We ran HSE on the (110) surface of Ti2MoAl (P4/mmm) (13.7 Å film) (remark: doubtful: it includes the strain energy of another functional's geometry) and found that its surface energy per unit area is 2.4 J/m².
When the (11-20) surface of LaAu4AgGa2 (R-3m) (6.7 Å film) is calculated with HSE (remark: doubtful: it includes the strain energy of another functional's geometry), the surface energy per unit area is 0.8 J/m².
When Ca6Sn2O (0001) (P-3m1, #164) (11.3-Å-thick slab) is calculated with HISS (remark: doubtful: it includes the strain energy of another functional's geometry), the surface energy per unit area is 0.8 J/m².
When Ce2In (11-20) (P63/mmc, #194) (5.4-Å-thick slab) is calculated with SevenNet-l3i5 (machine-learned potential), the surface energy per unit area is 0.3 J/m².
We ran r²SCAN on the (010) surface of TaMn2B4 (Immm) (6.2 Å film) (remark: doubtful: it includes the strain energy of another functional's geometry) and found that its surface energy per unit area is 3.5 J/m².
When the (001) surface of YZn2Sn2 (Cmcm) (8.6 Å film) is calculated with DFT-LDA (remark: doubtful: it includes the strain energy of another functional's geometry), the surface energy per unit area is 1.2 J/m².
When YPdNiIn (110) (F-43m, #216) (4.6-Å-thick slab) is calculated with HSE (remark: doubtful: it includes the strain energy of another functional's geometry), the surface energy per unit area is 1.0 J/m².
We ran optPBE-vdW on the (11-20) surface of RbZnP (P63/mmc) (10.1 Å film) (remark: doubtful: it includes the strain energy of another functional's geometry) and found that its surface energy per unit area is 0.5 J/m².